Computed values

When an In atom (neighbours O at 2.02, 2.10, 2.12, 2.14 and 2.43 Å; nearest metal Zn at 2.89 Å; 2.45 Å from the defect) at an O vacancy (charge +2; the missing O was bonded to 2 In and 1 Zn; nearest metals Zn at 2.0 Å, In at 2.5 Å, In at 2.6 Å, Zn at 2.8 Å and Zn at 3.0 Å) in a-InGaZnO₄ cooled at a rate of 270 × 10¹² K/s is calculated with r²SCAN (remark: not checked against measurements; a learned potential made the glass; includes a lasting rearrangement of the glass; without the cell's charged background, about 0.2 eV higher per unit of positive charge; with the core hole its sign may differ), the initial-state In 1s binding-energy shift (relative to its element's mean in the defect-free film) is 0.22 eV and the initial-state In 1s binding-energy shift (relative to the same atom without the defect) is 0.38 eV.